r2SCAN with HSE06 band edges run on Zn contact on c-BN(110) (remark: this method failed its lab check) finished: barrier height Φ_Bn = 2.06 eV, barrier height Φ_Bp = 3.72 eV
r2SCAN with hybrid band edges run on a-NdTaO₄/GaN stack (remark: a learned potential made the glass; this method failed a lab check: barrier for electrons; 4f levels left out) finished: conduction-band edge of NdTaO₄ above that of GaN = 1.872 eV
r2SCAN with HSE06 band edges run on TiSb on 4H-SiC(000-1) (remark: this method failed its lab check) finished: barrier height Φ_Bn = 1.19 eV, barrier height Φ_Bp = 1.95 eV
r2SCAN with hybrid band edges run on a-Be₂Pr₂O₅/GaN stack (remark: a learned potential made the glass; this method failed a lab check: barrier for electrons; 4f levels left out) finished: conduction-band edge of Be₂Pr₂O₅ above that of GaN = 1.761 eV